Calculated properties

[LAK] O vacancy in amorphous HfO2 stack with Pt(111) electrodes, within the amorphous HfO2 layer, d = 5.6 Å from the electrode's outermost plane, interface 1, 3 Hf neighbours, 9.9×10¹³ cm^-2 (remark: one site in one model; only metastable here; run without spin): defect charge q for the Fermi level at that of the electrode = 2 e, Bader electrons gained by the electrode from the defect = 0.93
[r2SCAN] an O vacancy in a stack of amorphous Al2O3 between TiN(001) electrodes, 5.4 Å from the electrode's outer plane at interface 1, in the amorphous Al2O3, at a site bonded to 3 Al, 8.6×10¹³ per cm² (remark: one site in one model): defect charge q for the Fermi level at that of the electrode = 0.00 e, Bader electrons gained by the electrode from the defect = -0.03, shortest Al···Al distance across the vacancy site = 2.80 angstrom
[r2SCAN] F_O substitutional defect in an Ru(0001)/amorphous HfO2/Ru(0001) metal-insulator-metal stack, within the amorphous HfO2 layer, d = 9.1 Å from the electrode's outermost plane, interface 1, 3 Hf neighbours, 10.5×10¹³ cm^-2 (remark: one site in one model): defect charge q for the Fermi level at that of the electrode = 1 e, Bader electrons gained by the electrode from the defect = 0.36, Bader effective charge of the F atom (negative = electrons gained) = -0.80 e, shortest bond length of the F atom, to Hf = 2.09 angstrom
[LAK] F_O substitutional defect in an Ru(0001)/amorphous Al2O3/Ru(0001) metal-insulator-metal stack, within the amorphous Al2O3 layer, d = 8.2 Å from the electrode's outermost plane, interface 1, 3 Al neighbours, 10.5×10¹³ cm^-2 (remark: one site in one model; includes another atom's leaving its site; the charge is unsure): defect charge q for the Fermi level at that of the electrode = 1 e
[HSE06] H_i in a supercell of m-HfO2(010) between TiN(001) electrode slabs with an added 7.5 O per nm², monoclinic HfO2 side of interface 1, 8.4 Å from the outer electrode plane, sheet density 9.4×10¹³ cm⁻² (remark: one site in one model): defect charge q for the Fermi level at that of the electrode = 1 e, Bader electrons gained by the electrode from the defect = 0.40, shortest bond length of the H atom, to O = 0.980 angstrom, Bader effective charge of the H atom (negative = electrons gained) = 0.60 e
[LAK] O interstitial in an amorphous SiO2 stack between TiN(001) electrodes with 1.7 nm⁻² excess O, 6.3 Å from the outermost electrode plane at interface 1, in a-SiO2, 8.6×10¹³ cm⁻² (remark: one site in one model): defect charge q for the Fermi level at that of the electrode = -1 e, Bader electrons gained by the electrode from the defect = -0.49, Bader effective charge of the O atom (negative = electrons gained) = -0.92 e
[r2SCAN] La_Al in the Mo(110)/a-Al2O3/Mo(110) stack with 6.2 excess O per nm², within the amorphous Al2O3 layer, d = 9.1 Å from the electrode's outermost plane, interface 2, 4 O neighbours, 8.9×10¹³ cm^-2 (remark: one site in one model; the defect moves or rebonds away from this site): defect charge q for the Fermi level at that of the electrode = 0.00 e, Bader electrons gained by the electrode from the defect = 0.03, Bader effective charge of the La atom (negative = electrons gained) = 2.14 e, shortest bond length of the La atom, to O = 2.31 angstrom
[r2SCAN] O vacancy in a TaN(001)/amorphous HfO2/TaN(001) stack, within the amorphous HfO2 layer, d = 9.1 Å from the electrode's outermost plane, interface 1, 4 Hf neighbours, 8.0×10¹³ cm^-2 (remark: one site in one model): defect charge q for the Fermi level at that of the electrode = 0.00 e, Bader electrons gained by the electrode from the defect = -0.02, shortest Hf···Hf distance across the vacancy site = 3.13 angstrom
[LAK] an O vacancy in a stack of orthorhombic Hf0.5Zr0.5O2 between TiN(111) electrodes with 5.6 more O per nm², 8.8 Å from the electrode's outer plane at interface 2, in the orthorhombic Hf0.5Zr0.5O2, at a site bonded to 1 Hf + 2 Zr, 6.3×10¹³ per cm² (remark: one site in one model; the oxide holds a little charge at the Fermi level): defect charge q for the Fermi level at that of the electrode = 0.00 e
[HSE06] N on O's site in a stack of amorphous Al2O3 between TaN(001) electrodes with 4.8 more O per nm², 8.8 Å from the electrode's outer plane at interface 1, in the amorphous Al2O3, at a site bonded to 3 Al, 8.0×10¹³ per cm² (remark: one site in one model): defect charge q for the Fermi level at that of the electrode = -1 e, Bader electrons gained by the electrode from the defect = -0.39, shortest bond length of the N atom, to Al = 1.76 angstrom, Bader effective charge of the N atom (negative = electrons gained) = -2.41 e
[r2SCAN] an O vacancy in a stack of monoclinic HfO2(001) between Ti3AlC(001) electrodes, 4.9 Å from the electrode's outer plane at interface 1, in the monoclinic HfO2, at a site bonded to 3 Hf, 7.5×10¹³ per cm² (remark: one site in one model): defect charge q for the Fermi level at that of the electrode = 0.00 e, Bader electrons gained by the electrode from the defect = -0.01, shortest Hf···Hf distance across the vacancy site = 3.25 angstrom
[LAK] oxygen vacancy in TiN(001)/monoclinic ZrO2(010)/TiN(001) capacitor stack with 5.5 nm⁻² of additional oxygen, in monoclinic ZrO2, 9.4 Å from the outermost electrode layer at interface 2, site with 3 Zr nearest neighbours, areal density 9.2×10¹³ cm⁻² (remark: one site in one model; another charge is nearly as low): defect charge q for the Fermi level at that of the electrode = 1 e, Bader electrons gained by the electrode from the defect = 0.37
[HSE06] Al on Hf's site in a stack of monoclinic HfO2(010) between Mo(110) electrodes with 5.6 more O per nm², 10.6 Å from the electrode's outer plane at interface 2, in the monoclinic HfO2, at a site bonded to 7 O, 9.4×10¹³ per cm² (remark: one site in one model): defect charge q for the Fermi level at that of the electrode = -1 e, Bader electrons gained by the electrode from the defect = -0.37, shortest bond length of the Al atom, to O = 1.85 angstrom, Bader effective charge of the Al atom (negative = electrons gained) = 2.59 e
[r2SCAN] an O vacancy in a stack of amorphous HfO2 between W(110) electrodes, 5.8 Å from the electrode's outer plane at interface 1, in the amorphous HfO2, at a site bonded to 4 Hf, 8.8×10¹³ per cm² (remark: one site in one model): defect charge q for the Fermi level at that of the electrode = 0.00 e, Bader electrons gained by the electrode from the defect = 0.06, shortest Hf···Hf distance across the vacancy site = 3.10 angstrom
[HSE06] an O vacancy in a stack of amorphous Al2O3 between W(110) electrodes, 7.2 Å from the electrode's outer plane at interface 1, in the amorphous Al2O3, at a site bonded to 3 Al, 8.8×10¹³ per cm² (remark: one site in one model): defect charge q for the Fermi level at that of the electrode = 0.00 e, shortest Al···Al distance across the vacancy site = 2.74 angstrom
[HSE06] O vacancy in amorphous ZrO2 stack with Pt(111) electrodes, within the amorphous ZrO2 layer, d = 9.6 Å from the electrode's outermost plane, interface 1, 4 Zr neighbours, 9.9×10¹³ cm^-2 (remark: one site in one model; run without spin): defect charge q for the Fermi level at that of the electrode = 2 e, Bader electrons gained by the electrode from the defect = 0.83, shortest Zr···Zr distance across the vacancy site = 3.66 angstrom